Computed values

Task: estimate the DFT-PBE result for substitutional Cd on the Ga site (site 1 of 3) in orthorhombic AlAs2Ga3P2 (No. 25) (x_Cd = 16.7%).
Answer: unit-cell edge length a 3.950 Å, b 4.012 Å, unit-cell parameter c 11.49 Å, mean dopant-site bond length (CN = 4) 2.592 Å and volume change per atom 2.462 %

Q: What does DFT-PBEsol give for α-quartz BeF2 (P3121)?
A: The calculated widest DOS gap near the Fermi level E_F is 8.192 eV and the calculated electronic gap between occupied and empty levels is 8.192 eV.

Task: estimate the DFT-PBEsol result for Hf3InN4 (Pm-3m).
Answer: mean density of states in a window of roughly ±0.4 eV centred on E_F 0.288 states/eV per atom

Task: estimate the DFT-PBEsol result for germanium (remark: doubtful).
Answer: mean density of states in a window of roughly ±0.4 eV centred on E_F 0.059 states/eV per atom

Q: What does DFT-PBEsol give for a neutral Ta vacancy defect in cubic ordered Ta0.5Nb0.5Co3 (No. 225) (supercell size: 32 atoms)?
A: The mean density of states in a window of roughly ±0.4 eV centred on E_F is 1.168 states/eV per atom, the spin polarisation near the Fermi level is -40.19 %, the total spin moment m_s of the cell is 17.22 μ_B and the maximum local spin moment is 1.031 μ_B.

Q: What does DFT-PBE give for the hexagonal manganese bismuth (10-10) surface (No. 194) (film thickness 7.5 Å)?
A: The nearest-neighbor distance averaged over all atoms is 2.792 Å, the extent of the slab's atomic coordinates along the surface normal is 6.245 Å and the shortest interatomic distance is 2.734 Å.

Q: What does PET-MAD-S 1.6 (machine-learned potential) give for Cl substituting for S in CdZnSSe (P3m1) (1 in 9)?
A: The ΔE_sub is 0.22 eV.

Q: What does PBE+D3(BJ) give for a nanosheet of tetragonal CuO2Sn (No. 99) (3-layer)?
A: The vacuum work function is 5.12 eV.